Relaxed structures from a DFT study of the reaction O-H* + SiHMe3 → O-SiMe3* + H2 (first ligand exchange) on hydroxylated α-Al2O3(0001), with 15.3 bridging OH per nm²

They can include metastable forms, forms that only their symmetry keeps from distorting, and reference structures, such as a clean host or a free molecule. Many lattices were held, and may come from another functional. Learned potentials proposed many of the starting structures, and made any amorphous part.

A slab (49 Al, 3 C, 31 H, 84 O and 1 Si atoms), relaxed in r2SCAN+rVV10 with the first 35 atoms held:
168
Lattice="12.5758 0 0 -6.2879 10.891 0 0 0 25" pbc="T T F"
Al 0.001 0 6
Al 8.085 1.556 6
Al 3.594 3.112 6
Al -0.897 4.668 6
Al 7.187 6.224 6
Al 2.696 7.78 6
Al -1.796 9.335 6
O 11.002 0.59 6.137
O 1.299 1.069 6.137
O 3.871 1.453 6.137
O 6.511 2.146 6.137
O 9.383 2.625 6.137
O -0.621 3.009 6.137
O 2.019 3.702 6.137
O 4.892 4.181 6.137
O 7.464 4.565 6.137
O -2.472 5.258 6.137
O 0.401 5.737 6.137
O 2.972 6.121 6.137
O 5.612 6.814 6.137
O -4.091 7.293 6.137
O -1.519 7.677 6.137
O 1.121 8.369 6.137
O 3.994 8.848 6.137
O 6.565 9.233 6.137
O -3.37 9.925 6.137
O -0.498 10.404 6.137
O 2.074 10.788 6.137
Al 5.39 1.038 7.002
Al 0.899 2.594 7.002
Al 8.984 4.149 7.002
Al 4.492 5.705 7.002
Al 0.001 7.261 7.002
Al -4.49 8.817 7.002
Al 3.594 10.373 7.002
Al 2.696 0.519 7.279
Al 10.78 2.075 7.279
Al 6.289 3.631 7.278
Al 1.797 5.187 7.278
Al -2.694 6.743 7.279
Al 5.39 8.298 7.279
Al 0.898 9.854 7.278
O 4.276 0.067 8.279
O 6.788 0.559 8.276
O 9.598 0.932 8.277
O -0.216 1.622 8.279
O 2.296 2.115 8.276
O 5.107 2.488 8.276
O 7.869 3.179 8.278
O 10.381 3.671 8.276
O 0.616 4.044 8.277
O 3.378 4.734 8.279
O 5.89 5.227 8.276
O 8.7 5.6 8.278
O -1.114 6.29 8.279
O 1.398 6.782 8.276
O 4.209 7.155 8.277
O 6.971 7.846 8.279
O -3.093 8.338 8.277
O -0.283 8.711 8.277
O 2.479 9.402 8.279
O 4.991 9.894 8.277
O -4.774 10.267 8.277
Al 8.086 1.556 9.149
Al 3.595 3.11 9.149
Al -0.897 4.666 9.15
Al 7.188 6.222 9.15
Al 2.696 7.778 9.148
Al -6.286 10.89 9.15
Al -1.795 9.334 9.15
Al 5.388 1.038 9.607
Al 0.896 2.594 9.607
Al 8.98 4.151 9.607
Al 4.489 5.705 9.606
Al -0.002 7.262 9.607
Al -4.493 8.817 9.607
Al 3.59 10.374 9.607
O 8.359 0.122 10.459
O 11.186 0.477 10.465
O 1.111 0.964 10.462
O 3.869 1.678 10.459
O 6.696 2.037 10.46
O 9.196 2.521 10.461
O -0.623 3.234 10.459
O 2.204 3.589 10.462
O 4.705 4.076 10.462
O 7.462 4.789 10.46
O -2.287 5.146 10.465
O 0.212 5.631 10.461
O 2.971 6.346 10.457
O 5.798 6.701 10.463
O 8.298 7.187 10.463
O -1.521 7.9 10.461
O 1.306 8.257 10.464
O 3.807 8.743 10.463
O 6.563 9.457 10.461
O -3.186 9.812 10.464
O -0.686 10.297 10.459
Al 2.697 0.517 11.382
Al 10.78 2.075 11.381
Al 6.289 3.629 11.383
Al 1.797 5.185 11.378
Al -2.693 6.741 11.384
Al 5.392 8.297 11.379
Al 0.896 9.853 11.386
Al 12.554 0.021 11.718
Al 8.062 1.575 11.716
Al 3.57 3.132 11.716
Al -0.92 4.69 11.718
Al 7.165 6.243 11.716
Al 2.674 7.798 11.714
Al -1.817 9.355 11.718
O 6.927 0.448 12.585
H 4.826 0.599 12.639
O 9.605 1.102 12.558
O -0.424 1.542 12.623
O 2.449 1.997 12.605
H 0.332 2.157 12.643
O 5.112 2.659 12.564
O 7.661 3.096 12.625
O -2.042 3.554 12.606
H 8.417 3.711 12.644
O 0.622 4.211 12.561
O 3.168 4.654 12.622
O 6.043 5.11 12.607
H 3.923 5.269 12.641
O 8.707 5.767 12.564
O -1.32 6.21 12.627
O 1.549 6.663 12.599
H -0.567 6.828 12.647
O 4.217 7.321 12.559
O 6.763 7.765 12.624
O -2.943 8.222 12.605
H 7.519 8.379 12.643
O -0.277 8.883 12.569
O 2.274 9.322 12.62
O 5.145 9.776 12.613
H 3.022 9.945 12.625
O -4.768 10.435 12.564
O -2.22 10.878 12.621
H 2.857 1.707 13.426
H -1.635 3.261 13.426
H 6.451 4.818 13.427
H 1.943 6.358 13.421
H -2.541 7.938 13.43
H 5.567 9.476 13.424
H 7.238 0.186 13.456
H 9.759 1.375 13.463
H 5.275 2.928 13.468
H 0.794 4.468 13.467
H 8.875 6.034 13.468
H 4.409 7.558 13.466
H -0.117 9.164 13.473
H -4.601 10.704 13.467
H 2.423 7.88 14.79
H 3.485 10.606 14.832
H 0.445 10.087 15.153
H 9 1.015 15.768
C 2.032 7.952 15.808
C 3.009 10.852 15.786
H 1.182 7.269 15.895
Si 1.548 9.729 16.101
H 2.806 7.627 16.51
H 3.757 10.735 16.576
C 0.881 9.987 17.828
H 6.869 0.136 17.987
H 0.009 9.356 18.016
H 1.639 9.74 18.579

A slab (49 Al, 3 C, 29 H, 84 O and 1 Si atoms), relaxed in r2SCAN+rVV10 with the first 35 atoms held:
166
Lattice="12.5758 0 0 -6.2879 10.891 0 0 0 25" pbc="T T F"
Al 0.001 0 6
Al 8.085 1.556 6
Al 3.594 3.112 6
Al -0.897 4.668 6
Al 7.187 6.224 6
Al 2.696 7.78 6
Al -1.796 9.335 6
O 11.002 0.59 6.137
O 1.299 1.069 6.137
O 3.871 1.453 6.137
O 6.511 2.146 6.137
O 9.383 2.625 6.137
O -0.621 3.009 6.137
O 2.019 3.702 6.137
O 4.892 4.181 6.137
O 7.464 4.565 6.137
O -2.472 5.258 6.137
O 0.401 5.737 6.137
O 2.972 6.121 6.137
O 5.612 6.814 6.137
O -4.091 7.293 6.137
O -1.519 7.677 6.137
O 1.121 8.369 6.137
O 3.994 8.848 6.137
O 6.565 9.233 6.137
O -3.37 9.925 6.137
O -0.498 10.404 6.137
O 2.074 10.789 6.137
Al 5.391 1.038 7.002
Al 0.899 2.594 7.002
Al 8.984 4.149 7.002
Al 4.492 5.705 7.002
Al 0.001 7.261 7.002
Al -4.491 8.817 7.002
Al 3.594 10.373 7.002
Al 2.696 0.519 7.277
Al 10.78 2.075 7.278
Al 6.289 3.631 7.278
Al 1.798 5.188 7.28
Al -2.694 6.742 7.278
Al 5.39 8.298 7.28
Al 0.9 9.854 7.278
O 4.277 0.066 8.275
O 6.789 0.56 8.275
O 9.599 0.932 8.277
O -0.214 1.623 8.276
O 2.297 2.115 8.274
O 5.108 2.487 8.276
O 7.87 3.178 8.278
O 10.38 3.672 8.273
O 0.618 4.046 8.278
O 3.377 4.737 8.283
O 5.889 5.225 8.272
O 8.7 5.6 8.276
O -1.111 6.288 8.281
O 1.399 6.783 8.282
O 4.203 7.152 8.286
O 6.971 7.846 8.275
O -3.092 8.338 8.273
O -0.279 8.71 8.277
O 2.476 9.402 8.28
O 4.991 9.894 8.275
O -4.773 10.268 8.275
Al 0.002 0.001 9.147
Al 8.088 1.555 9.149
Al 3.595 3.11 9.147
Al -0.896 4.664 9.147
Al 7.185 6.221 9.145
Al -1.792 9.334 9.142
Al 2.692 7.783 9.163
Al 5.391 1.038 9.603
Al 0.899 2.597 9.607
Al 8.982 4.151 9.604
Al 4.483 5.706 9.612
Al 0.001 7.26 9.61
Al -4.492 8.817 9.602
Al 3.591 10.372 9.606
O -0.628 3.235 10.445
O 5.806 6.698 10.447
O 8.362 0.121 10.46
O 11.187 0.478 10.461
O 1.112 0.965 10.46
O 3.873 1.673 10.457
O 6.699 2.032 10.463
O 9.198 2.521 10.46
O 2.214 3.584 10.458
O 4.711 4.074 10.459
O 7.465 4.788 10.458
O -2.284 5.147 10.461
O 0.225 5.643 10.483
O 2.949 6.339 10.493
O 8.299 7.188 10.456
O -1.524 7.9 10.452
O 1.306 8.247 10.484
O 3.8 8.741 10.455
O 6.565 9.46 10.451
O -3.185 9.815 10.456
O -0.682 10.299 10.452
Al 2.695 0.516 11.379
Al 10.783 2.076 11.377
Al 6.295 3.629 11.38
Al 1.808 5.17 11.414
Al -2.698 6.742 11.376
Al 5.395 8.301 11.362
Al 0.904 9.852 11.38
Al 12.553 0.02 11.716
Al 8.066 1.575 11.717
Al 3.584 3.119 11.709
Al -0.918 4.693 11.711
Al 7.164 6.245 11.712
Al 2.676 7.782 11.75
Al -1.82 9.358 11.7
O 0.63 4.204 12.512
O 4.259 7.316 12.494
O -0.278 8.88 12.535
O 6.945 0.437 12.605
H 4.826 0.598 12.639
O 9.609 1.106 12.562
O -0.42 1.546 12.616
O 2.455 1.996 12.607
H 0.34 2.155 12.622
O 5.124 2.648 12.559
O 7.666 3.098 12.622
O -2.034 3.56 12.606
H 8.423 3.711 12.641
O 3.184 4.632 12.617
O 6.048 5.109 12.61
H 3.926 5.261 12.636
O 8.707 5.769 12.559
O -1.32 6.218 12.62
H -0.597 6.868 12.603
O 6.769 7.77 12.612
O -2.944 8.226 12.593
H 7.526 8.382 12.635
O 2.28 9.319 12.63
O 5.139 9.779 12.595
H 3.043 9.926 12.646
O -4.767 10.436 12.557
O -2.216 10.873 12.618
O 1.627 6.681 12.807
H 7.347 0.149 13.429
H 2.865 1.696 13.424
H -1.628 3.262 13.425
H 0.827 4.327 13.439
H 6.47 4.811 13.421
H 4.486 7.435 13.414
H -2.563 7.952 13.432
H -0.157 9.158 13.444
H 5.519 9.473 13.423
H 9.772 1.376 13.466
H 5.284 2.918 13.464
H 8.869 6.038 13.464
H -4.602 10.69 13.465
Si 1.651 6.677 14.456
H -0.573 7.758 14.928
H 1.816 4.203 14.989
H 4.095 6.377 15.008
H 3.633 8.109 15.013
H 0.121 4.77 15.136
H 0.767 8.939 15.076
C 0.463 7.901 15.247
C 1.173 5.044 15.27
C 3.303 7.092 15.252
H 1.311 5.195 16.347
H 3.162 7.055 16.338
H 0.492 7.741 16.331

A slab (49 Al, 3 C, 29 H, 84 O and 1 Si atoms), relaxed in r2SCAN+rVV10 with the first 35 atoms held:
166
Lattice="12.5758 0 0 -6.2879 10.891 0 0 0 25" pbc="T T F"
Al 0.001 0 6
Al 8.085 1.556 6
Al 3.594 3.112 6
Al -0.897 4.668 6
Al 7.187 6.224 6
Al 2.696 7.78 6
Al -1.796 9.335 6
O 11.002 0.59 6.137
O 1.299 1.069 6.137
O 3.871 1.453 6.137
O 6.511 2.146 6.137
O 9.383 2.625 6.137
O -0.621 3.009 6.137
O 2.019 3.702 6.137
O 4.892 4.181 6.137
O 7.464 4.565 6.137
O -2.472 5.258 6.137
O 0.401 5.737 6.137
O 2.972 6.121 6.137
O 5.612 6.814 6.137
O -4.091 7.293 6.137
O -1.519 7.677 6.137
O 1.121 8.369 6.137
O 3.994 8.848 6.137
O 6.565 9.233 6.137
O -3.37 9.925 6.137
O -0.498 10.404 6.137
O 2.074 10.789 6.137
Al 5.391 1.038 7.002
Al 0.899 2.594 7.002
Al 8.984 4.149 7.002
Al 4.492 5.705 7.002
Al 0.001 7.261 7.002
Al -4.491 8.817 7.002
Al 3.594 10.373 7.002
Al 2.696 0.519 7.276
Al 10.78 2.075 7.278
Al 6.289 3.631 7.277
Al 1.798 5.188 7.28
Al -2.693 6.742 7.278
Al 5.388 8.3 7.28
Al 0.9 9.854 7.278
O 4.279 0.064 8.275
O 6.789 0.561 8.274
O 9.599 0.935 8.275
O -0.213 1.623 8.276
O 2.298 2.114 8.272
O 5.107 2.488 8.276
O 7.868 3.181 8.28
O 10.379 3.673 8.273
O 0.618 4.046 8.277
O 3.377 4.737 8.282
O 5.887 5.225 8.276
O 8.698 5.599 8.278
O -1.109 6.287 8.28
O 1.403 6.782 8.284
O 4.202 7.151 8.288
O 6.97 7.847 8.275
O -3.091 8.337 8.272
O -0.276 8.708 8.276
O 2.476 9.404 8.28
O 4.991 9.895 8.273
O -4.772 10.268 8.274
Al 0.002 0.001 9.149
Al 8.088 1.556 9.15
Al 3.592 3.11 9.142
Al -0.896 4.663 9.147
Al 7.182 6.225 9.143
Al -1.789 9.33 9.142
Al 2.694 7.788 9.169
Al 5.393 1.032 9.602
Al 0.896 2.593 9.606
Al 8.979 4.154 9.605
Al 4.482 5.708 9.611
Al 0.008 7.256 9.611
Al -4.491 8.82 9.599
Al 3.592 10.376 9.609
O -0.63 3.236 10.444
O 8.305 7.187 10.448
O 6.569 9.468 10.445
O 8.362 0.129 10.457
O 11.189 0.487 10.457
O 1.116 0.964 10.46
O 3.871 1.663 10.453
O 6.695 2.036 10.46
O 9.191 2.527 10.463
O 2.211 3.577 10.455
O 4.703 4.073 10.463
O 7.456 4.796 10.467
O -2.286 5.148 10.461
O 0.227 5.639 10.483
O 2.961 6.326 10.508
O 5.798 6.706 10.459
O -1.518 7.896 10.451
O 1.314 8.236 10.484
O 3.801 8.742 10.452
O -3.178 9.807 10.455
O -0.675 10.294 10.453
Al 2.698 0.496 11.379
Al 10.779 2.079 11.38
Al 6.284 3.632 11.369
Al 1.809 5.165 11.419
Al -2.692 6.74 11.376
Al 5.396 8.334 11.373
Al 0.919 9.847 11.378
Al -0.015 0.034 11.722
Al 8.058 1.587 11.72
Al 3.566 3.08 11.699
Al -0.915 4.691 11.709
Al 7.176 6.267 11.7
Al -1.805 9.348 11.702
Al 2.697 7.766 11.763
O 5.123 2.659 12.546
O 0.632 4.193 12.51
O -0.264 8.871 12.54
O 6.941 0.442 12.604
H 4.841 0.579 12.632
O 9.6 1.124 12.562
O -0.419 1.558 12.616
O 2.448 1.965 12.603
H 0.332 2.178 12.622
O 7.641 3.124 12.617
O -2.039 3.567 12.603
H 8.399 3.735 12.643
O 3.162 4.571 12.636
O 5.991 5.169 12.613
O 8.698 5.768 12.562
O -1.318 6.214 12.619
H -0.595 6.866 12.611
O 4.273 7.457 12.584
O 6.787 7.788 12.593
O -2.933 8.22 12.593
H 7.536 8.408 12.625
O 2.291 9.325 12.603
O 5.128 9.818 12.568
H 3.066 9.916 12.625
O -4.762 10.422 12.551
O -2.207 10.863 12.616
H 3.979 5.083 12.662
O 1.656 6.656 12.809
H 4.687 6.652 12.907
H 7.339 0.156 13.432
H 2.847 1.676 13.428
H -1.645 3.273 13.429
H 0.814 4.338 13.439
H 6.384 4.875 13.442
H -2.549 7.944 13.43
H -0.128 9.143 13.449
H 5.379 9.443 13.416
H 9.78 1.356 13.473
H 5.31 2.838 13.467
H 8.855 6.052 13.464
H -4.598 10.654 13.465
Si 1.706 6.634 14.466
H -0.253 5.103 14.944
H 4.001 5.737 14.907
H 1.269 9.056 14.872
H 3.978 7.502 15.054
H -0.234 8.102 15.105
H 1.288 4.209 15.153
C 3.408 6.591 15.245
C 0.852 8.117 15.245
C 0.793 5.183 15.256
H 0.789 5.397 16.331
H 3.275 6.488 16.329
H 1.03 8.082 16.326

A slab (49 Al, 3 C, 29 H, 84 O and 1 Si atoms), relaxed in r2SCAN+rVV10 with the first 35 atoms held:
166
Lattice="12.5758 0 0 -6.2879 10.891 0 0 0 25" pbc="T T F"
Al 0.001 0 6
Al 8.085 1.556 6
Al 3.594 3.112 6
Al -0.897 4.668 6
Al 7.187 6.224 6
Al 2.696 7.78 6
Al -1.796 9.335 6
O 11.002 0.59 6.137
O 1.299 1.069 6.137
O 3.871 1.453 6.137
O 6.511 2.146 6.137
O 9.383 2.625 6.137
O -0.621 3.009 6.137
O 2.019 3.702 6.137
O 4.892 4.181 6.137
O 7.464 4.565 6.137
O -2.472 5.258 6.137
O 0.401 5.737 6.137
O 2.972 6.121 6.137
O 5.612 6.814 6.137
O -4.091 7.293 6.137
O -1.519 7.677 6.137
O 1.121 8.369 6.137
O 3.994 8.848 6.137
O 6.565 9.233 6.137
O -3.37 9.925 6.137
O -0.498 10.404 6.137
O 2.074 10.789 6.137
Al 5.391 1.038 7.002
Al 0.899 2.594 7.002
Al 8.984 4.149 7.002
Al 4.492 5.705 7.002
Al 0.001 7.261 7.002
Al -4.491 8.817 7.002
Al 3.594 10.373 7.002
Al 2.696 0.518 7.276
Al 10.78 2.075 7.278
Al 6.288 3.631 7.277
Al 1.797 5.189 7.28
Al -2.693 6.742 7.278
Al 5.388 8.3 7.28
Al 0.9 9.854 7.278
O 4.279 0.063 8.276
O 6.788 0.561 8.274
O 9.6 0.935 8.273
O -0.213 1.624 8.278
O 2.297 2.114 8.271
O 5.106 2.487 8.273
O 7.868 3.181 8.28
O 10.38 3.671 8.274
O 0.616 4.045 8.277
O 3.375 4.738 8.281
O 5.887 5.227 8.275
O 8.697 5.599 8.277
O -1.108 6.287 8.282
O 1.403 6.781 8.284
O 4.202 7.151 8.287
O 6.969 7.847 8.276
O -3.091 8.337 8.272
O -0.277 8.709 8.276
O 2.477 9.403 8.28
O 4.991 9.896 8.274
O -4.772 10.268 8.274
Al 8.089 1.556 9.148
Al 3.592 3.111 9.137
Al -0.896 4.662 9.149
Al 7.182 6.225 9.143
Al -1.789 9.328 9.144
Al 0.002 0.001 9.151
Al 2.694 7.787 9.17
Al 5.393 1.031 9.601
Al 0.896 2.593 9.606
Al 8.978 4.154 9.604
Al 4.482 5.709 9.611
Al 0.01 7.254 9.612
Al -4.492 8.822 9.6
Al 3.593 10.376 9.609
O 8.36 0.135 10.448
O 3.869 1.661 10.449
O 8.303 7.186 10.446
O 6.568 9.468 10.448
O 11.189 0.489 10.459
O 1.116 0.964 10.46
O 6.693 2.036 10.459
O 9.192 2.529 10.463
O -0.622 3.239 10.457
O 2.203 3.578 10.456
O 4.705 4.069 10.451
O 7.454 4.797 10.464
O -2.285 5.146 10.455
O 0.232 5.636 10.489
O 2.965 6.334 10.508
O 5.792 6.707 10.467
O -1.514 7.899 10.454
O 1.31 8.237 10.482
O 3.807 8.74 10.451
O -3.178 9.806 10.456
O -0.674 10.294 10.458
Al 2.697 0.495 11.379
Al 10.779 2.081 11.383
Al 6.281 3.633 11.364
Al 1.813 5.173 11.426
Al -2.695 6.74 11.368
Al 5.396 8.335 11.384
Al 0.919 9.85 11.371
Al -0.014 0.036 11.724
Al 8.055 1.59 11.718
Al 3.566 3.076 11.687
Al -0.914 4.692 11.713
Al 7.174 6.267 11.701
Al -1.804 9.347 11.707
Al 2.705 7.774 11.762
O 5.119 2.659 12.542
O 6.944 0.443 12.608
H 4.838 0.584 12.634
O 9.598 1.126 12.561
O -0.419 1.559 12.62
O 2.446 1.967 12.598
H 0.334 2.175 12.635
O 7.638 3.127 12.613
O -2.041 3.569 12.602
H 8.395 3.74 12.638
O 0.628 4.222 12.565
O 3.17 4.574 12.59
H 3.988 5.079 12.65
O 5.985 5.17 12.61
O 8.696 5.765 12.557
O -1.333 6.219 12.591
H -0.608 6.867 12.617
O 4.268 7.467 12.628
O 6.788 7.787 12.594
O -2.941 8.222 12.589
H 7.539 8.406 12.626
O -0.265 8.871 12.574
O 2.295 9.348 12.556
O 5.129 9.82 12.571
H 3.063 9.946 12.59
O -4.762 10.424 12.552
O -2.207 10.864 12.618
O 1.669 6.679 12.812
H 4.682 6.638 12.887
H 7.369 0.153 13.42
H 2.841 1.686 13.428
H -1.657 3.276 13.433
H 6.373 4.872 13.44
H -2.567 7.943 13.429
H 5.371 9.448 13.423
H 9.776 1.348 13.475
H 5.296 2.852 13.463
H 0.793 4.414 13.488
H 8.866 6.036 13.46
H -0.147 9.207 13.464
H -4.597 10.655 13.467
Si 1.72 6.704 14.473
H 4.004 5.784 14.946
H 3.058 8.759 14.932
H 2.799 4.499 15.043
H -0.317 5.223 14.973
H -0.717 6.925 15.001
H 1.341 9.139 15.026
C 0.074 6.209 15.239
C 2.088 8.371 15.245
C 2.98 5.553 15.258
H 2.927 5.702 16.343
H 0.222 6.22 16.325
H 2.103 8.222 16.331

A slab (49 Al, 3 C, 29 H, 84 O and 1 Si atoms), relaxed in r2SCAN+rVV10 with the first 35 atoms held:
166
Lattice="12.5758 0 0 -6.2879 10.891 0 0 0 25" pbc="T T F"
Al 0.001 0 6
Al 8.085 1.556 6
Al 3.594 3.112 6
Al -0.897 4.668 6
Al 7.187 6.224 6
Al 2.696 7.78 6
Al -1.796 9.335 6
O 11.002 0.59 6.137
O 1.299 1.069 6.137
O 3.871 1.453 6.137
O 6.511 2.146 6.137
O 9.383 2.625 6.137
O -0.621 3.009 6.137
O 2.019 3.702 6.137
O 4.892 4.181 6.137
O 7.464 4.565 6.137
O -2.472 5.258 6.137
O 0.401 5.737 6.137
O 2.972 6.121 6.137
O 5.612 6.814 6.137
O -4.091 7.293 6.137
O -1.519 7.677 6.137
O 1.121 8.369 6.137
O 3.994 8.848 6.137
O 6.565 9.233 6.137
O -3.37 9.925 6.137
O -0.498 10.404 6.137
O 2.074 10.788 6.137
Al 5.39 1.038 7.002
Al 0.899 2.594 7.002
Al 8.984 4.149 7.002
Al 4.492 5.705 7.002
Al 0.001 7.261 7.002
Al -4.49 8.817 7.002
Al 3.594 10.373 7.002
Al 2.696 0.519 7.277
Al 10.78 2.075 7.278
Al 6.289 3.631 7.278
Al 1.798 5.188 7.281
Al -2.694 6.742 7.278
Al 5.39 8.298 7.28
Al 0.899 9.854 7.278
O 4.277 0.066 8.275
O 6.789 0.56 8.275
O 9.599 0.932 8.277
O -0.214 1.623 8.276
O 2.297 2.115 8.274
O 5.107 2.487 8.276
O 7.87 3.179 8.278
O 10.38 3.672 8.274
O 0.618 4.047 8.278
O 3.377 4.737 8.283
O 5.889 5.225 8.272
O 8.7 5.6 8.277
O -1.111 6.288 8.281
O 1.399 6.783 8.283
O 4.203 7.152 8.287
O 6.971 7.846 8.276
O -3.092 8.338 8.273
O -0.279 8.71 8.278
O 2.476 9.402 8.281
O 4.991 9.894 8.275
O -4.773 10.268 8.275
Al 0.002 0.001 9.147
Al 8.087 1.556 9.149
Al 3.595 3.11 9.147
Al -0.896 4.664 9.148
Al 7.185 6.221 9.146
Al -1.792 9.334 9.142
Al 2.692 7.783 9.163
Al 5.391 1.038 9.604
Al 0.899 2.596 9.607
Al 8.982 4.151 9.605
Al 4.483 5.706 9.613
Al 0.001 7.26 9.61
Al -4.492 8.817 9.602
Al 3.591 10.372 9.607
O -0.628 3.235 10.445
O 5.806 6.698 10.448
O 8.362 0.122 10.46
O 11.188 0.479 10.461
O 1.113 0.966 10.461
O 3.873 1.673 10.458
O 6.699 2.033 10.463
O 9.198 2.521 10.461
O 2.214 3.584 10.457
O 4.711 4.074 10.46
O 7.465 4.788 10.459
O -2.284 5.147 10.462
O 0.224 5.643 10.483
O 2.949 6.339 10.493
O 8.299 7.188 10.457
O -1.524 7.9 10.452
O 1.306 8.247 10.484
O 3.8 8.741 10.456
O 6.566 9.46 10.452
O -3.185 9.815 10.457
O -0.682 10.299 10.452
Al 2.696 0.516 11.38
Al 10.783 2.076 11.377
Al 6.294 3.629 11.381
Al 1.808 5.17 11.413
Al -2.698 6.742 11.377
Al 5.395 8.301 11.363
Al 0.904 9.852 11.38
Al 12.554 0.02 11.716
Al 8.066 1.576 11.717
Al 3.583 3.119 11.709
Al -0.918 4.693 11.711
Al 7.164 6.245 11.713
Al -1.819 9.357 11.701
Al 2.675 7.782 11.75
O 0.631 4.201 12.508
O 4.258 7.317 12.496
O -0.278 8.881 12.537
O 6.943 0.439 12.604
H 4.826 0.598 12.639
O 9.609 1.106 12.561
O -0.419 1.546 12.617
O 2.454 1.995 12.608
H 0.341 2.154 12.621
O 5.123 2.649 12.56
O 7.666 3.098 12.623
O -2.034 3.56 12.607
H 8.423 3.711 12.642
O 3.181 4.631 12.619
O 6.047 5.109 12.611
H 3.923 5.26 12.637
O 8.707 5.769 12.559
O -1.319 6.217 12.622
H -0.596 6.868 12.606
O 6.769 7.77 12.613
O -2.943 8.226 12.594
H 7.525 8.382 12.637
O 2.282 9.321 12.629
O 5.139 9.78 12.594
H 3.045 9.927 12.643
O -4.767 10.436 12.558
O -2.216 10.873 12.619
O 1.626 6.682 12.806
H 7.343 0.153 13.43
H 2.865 1.696 13.424
H -1.628 3.261 13.426
H 0.833 4.317 13.435
H 6.47 4.812 13.422
H 4.486 7.43 13.416
H -2.56 7.95 13.431
H -0.158 9.167 13.443
H 5.517 9.475 13.424
H 9.774 1.368 13.467
H 5.283 2.919 13.464
H 8.872 6.034 13.465
H -4.602 10.691 13.466
Si 1.65 6.674 14.455
H 1.674 4.2 15.035
H 4.086 6.251 14.957
H -0.51 7.86 14.975
H 0.884 8.986 15.028
H 0.003 4.853 15.078
H 3.694 7.995 15.07
C 0.543 7.969 15.249
C 1.059 5.077 15.266
C 3.325 6.979 15.253
H 1.15 5.239 16.345
H 3.194 6.887 16.336
H 0.607 7.843 16.335

A slab (49 Al, 3 C, 29 H, 84 O and 1 Si atoms), relaxed in r2SCAN+rVV10 with the first 35 atoms held:
166
Lattice="12.5758 0 0 -6.2879 10.891 0 0 0 25" pbc="T T F"
Al 0.001 0 6
Al 8.085 1.556 6
Al 3.594 3.112 6
Al -0.897 4.668 6
Al 7.187 6.224 6
Al 2.696 7.78 6
Al -1.796 9.335 6
O 11.002 0.59 6.137
O 1.299 1.069 6.137
O 3.871 1.453 6.137
O 6.511 2.146 6.137
O 9.383 2.625 6.137
O -0.621 3.009 6.137
O 2.019 3.702 6.137
O 4.892 4.181 6.137
O 7.464 4.565 6.137
O -2.472 5.258 6.137
O 0.401 5.737 6.137
O 2.972 6.121 6.137
O 5.612 6.814 6.137
O -4.091 7.293 6.137
O -1.519 7.677 6.137
O 1.121 8.369 6.137
O 3.994 8.848 6.137
O 6.565 9.233 6.137
O -3.37 9.925 6.137
O -0.498 10.404 6.137
O 2.074 10.788 6.137
Al 5.39 1.038 7.002
Al 0.899 2.594 7.002
Al 8.984 4.149 7.002
Al 4.492 5.705 7.002
Al 0.001 7.261 7.002
Al -4.49 8.817 7.002
Al 3.594 10.373 7.002
Al 2.696 0.518 7.281
Al 10.782 2.071 7.279
Al 6.29 3.632 7.277
Al 1.798 5.189 7.28
Al -2.694 6.743 7.273
Al 5.389 8.298 7.281
Al 0.9 9.853 7.277
O 4.275 0.071 8.277
O 6.787 0.561 8.277
O 9.602 0.93 8.277
O -0.209 1.62 8.28
O 2.3 2.126 8.297
O 5.11 2.495 8.285
O 7.87 3.175 8.278
O 10.382 3.664 8.271
O 0.624 4.037 8.284
O 3.377 4.731 8.286
O 5.885 5.221 8.283
O 8.699 5.596 8.273
O -1.122 6.288 8.258
O 1.401 6.782 8.275
O 4.205 7.152 8.28
O 6.972 7.843 8.279
O -3.095 8.337 8.273
O -0.291 8.714 8.267
O 2.483 9.406 8.274
O 4.995 9.892 8.275
O -4.77 10.267 8.278
Al 8.092 1.551 9.148
Al -0.906 4.666 9.129
Al 7.19 6.22 9.149
Al -1.801 9.336 9.149
Al -6.283 10.887 9.15
Al 3.603 3.12 9.157
Al 2.696 7.789 9.172
Al 5.397 1.036 9.601
Al 0.913 2.597 9.625
Al 8.976 4.141 9.601
Al 4.489 5.716 9.609
Al -0.006 7.271 9.586
Al -4.491 8.807 9.609
Al 3.593 10.36 9.611
O 7.465 4.792 10.449
O 0.158 5.612 10.391
O -1.521 7.879 10.445
O 1.301 8.276 10.419
O 8.357 0.131 10.459
O 11.195 0.465 10.465
O 1.128 0.959 10.468
O 3.874 1.671 10.455
O 6.695 2.042 10.468
O 9.207 2.51 10.455
O -0.616 3.209 10.466
O 2.22 3.628 10.549
O 4.687 4.093 10.51
O -2.298 5.118 10.457
O 2.978 6.319 10.471
O 5.802 6.704 10.462
O 8.311 7.18 10.464
O 3.801 8.733 10.461
O 6.567 9.451 10.46
O -3.176 9.791 10.462
O -0.692 10.299 10.456
Al 1.68 5.285 11.335
Al 2.717 0.485 11.375
Al 10.785 2.041 11.386
Al 6.312 3.653 11.386
Al -2.668 6.709 11.387
Al 5.369 8.29 11.385
Al 0.902 9.859 11.364
Al 12.57 0.003 11.719
Al 8.083 1.586 11.714
Al 3.621 3.078 11.723
Al -0.936 4.622 11.696
Al 7.187 6.261 11.714
Al -1.784 9.285 11.72
Al 2.606 7.74 11.782
O 1.45 6.638 12.519
O 6.875 0.512 12.593
O 9.604 1.076 12.557
O -0.41 1.521 12.629
O 2.496 1.972 12.602
O 5.163 2.745 12.623
O 7.691 3.116 12.601
O 10.532 3.509 12.605
H 8.446 3.729 12.634
O 0.639 4.244 12.594
O 6.038 5.14 12.57
O 8.719 5.75 12.561
O -1.281 6.147 12.607
H -0.386 6.562 12.604
O 4.207 7.318 12.573
O 6.766 7.768 12.624
O -2.899 8.164 12.616
H 7.507 8.399 12.644
O -0.229 8.974 12.595
O 2.27 9.341 12.591
O 5.147 9.772 12.606
H 3.047 9.924 12.601
O -4.749 10.417 12.559
O -2.224 10.803 12.627
H 4.915 0.365 12.693
H 0.338 2.142 12.662
H 4.178 5.227 12.712
H 5.604 1.904 12.799
H 0.212 8.127 12.787
O 3.407 4.63 12.946
H 0.699 4.869 13.33
H 7.159 0.101 13.418
H 2.883 1.656 13.422
H -1.642 3.24 13.437
H 6.351 4.782 13.406
H -2.467 7.902 13.435
H 5.532 9.484 13.438
H 9.768 1.308 13.471
H 8.872 6.021 13.467
H 4.342 7.619 13.473
H -4.571 10.645 13.472
Si 3.264 4.679 14.669
H 1.518 2.893 14.789
H 2.64 7.093 14.873
H 5.591 3.919 15.088
H 5.496 5.7 15.146
H 1.232 6.09 15.059
H 3.109 2.27 15.301
C 2.442 3.138 15.315
C 2.299 6.142 15.283
C 4.978 4.77 15.398
H 2.198 3.331 16.366
H 2.421 6.161 16.374
H 4.884 4.733 16.489
